Computed values

In₃AlMg₂Y₆ (I4mm, tetragonal); DFT (PBEsol); lowest optical phonon at the zone centre (negative if imaginary): 63.01 cm⁻¹
CoIrV (P6₃/mmc, hexagonal), +1.5% biaxial strain parallel to (0001), zero out-of-plane strain; MACE-MPA-0 (machine-learned potential); lowest optical phonon at the zone centre (negative if imaginary): 77.52 cm⁻¹
V₂TaC (P6₃/mmc, hexagonal); MACE-MPA-0 (machine-learned potential); lowest optical phonon at the zone centre (negative if imaginary): 21.49 cm⁻¹
SnAuNi₂ (Fm3̄m, cubic); HSE06 hybrid DFT; lowest optical phonon at the zone centre (negative if imaginary): 133.4 cm⁻¹
Sn₃RhLa (I4mm, tetragonal); DFT (PBEsol); lowest optical phonon at the zone centre (negative if imaginary): 69.92 cm⁻¹
PdMg₂ (I4/mcm, tetragonal); SevenNet-l3i5 (machine-learned potential); lowest optical phonon at the zone centre (negative if imaginary): 76.11 cm⁻¹
InPdHf₂ (P4/mmm, tetragonal); PET-OMat-S (machine-learned potential); lowest optical phonon at the zone centre (negative if imaginary): 77.24 cm⁻¹
Zn₂CdRbKSe₄ (Cm, monoclinic); SevenNet-l3i5+D3(BJ) (machine-learned potential); lowest optical phonon at the zone centre (negative if imaginary): 35.39 cm⁻¹